Computed values

Q: What does r2SCAN with independent particles and HSE06's gap give for LaScB2O6 (space group No. 148)?
A: The Abbe number Vd is 53.2, the polarization anisotropy of the absorption onset is 0.06 eV, the electronic contribution to the relative permittivity at the independent-particle level is 3.22, the photovoltaic efficiency limit for an absorber thickness of 500 nm is 0.0 % and the absorption coefficient at 589 nm is 0.00 per μm.

Task: estimate the r2SCAN+rVV10 result for ordered In0.75Al0.25Sb (space group No. 121).
Answer: LTC in the direction of easiest heat flow at 300 K from the phonon Boltzmann equation at the r2SCAN level 12.10 W/(m·K)

Q: What does r2SCAN give for Ti5B6 (space group No. 65)?
A: The cell volume per atom is 10.0 Å³ per atom.

Q: What does r2SCAN give for PtY4Te (space group No. 62)?
A: The cell volume per atom is 26.9 Å³ per atom.

Q: What does r2SCAN give for the (310) facet of ordered Mg0.8Zn0.2Se (space group No. 36)?
A: The surface formation energy is 0.48 J/m^2.

Task: estimate the r2SCAN result for AlCdLi2 (space group No. 51).
Answer: net spin moment 0.00 μB/atom

Q: What does Boltzmann equation in r2SCAN+rVV10 give for Au2BaSiS4 (space group No. 23)?
A: The wave-like tunneling fraction of the lattice thermal conductivity at 300 K from r2SCAN with van der Waals corrections is 4.25 %, the ratio of maximum to minimum directional lattice thermal conductivity at 300 K from the Boltzmann transport equation with the r2SCAN functional is 3.68, the smallest principal value of the lattice thermal conductivity tensor at 300 K from the Boltzmann transport equation with r²SCAN is 0.73 W/(m·K), the mean relative phonon linewidth at 300 K (dispersion-corrected r2SCAN) is 2.7 % and the average κL at 300 K (BTE, r2SCAN) is 1.61 W/(m·K).

Q: What does Boltzmann equation in r2SCAN+U give for Sr2NiMoO6 (space group I4/m) (remark: without scattering by spins)?
A: The r2SCAN+U Boltzmann-transport phonon thermal conductivity anisotropy factor (highest/lowest direction) at T = 300 K is 1.16, the smallest principal value of the r2SCAN+U lattice thermal conductivity tensor at 300 K is 2.43 W/(m·K) and the orientation-averaged phonon thermal conductivity at T = 300 K from r²SCAN+U Boltzmann transport calculations is 2.56 W/(m·K).